Simulation summary

crystal	space group	method	net spin moment [Bohr magnetons per atom]
O<sub>4</sub>ScW	P-1	r²SCAN	0.00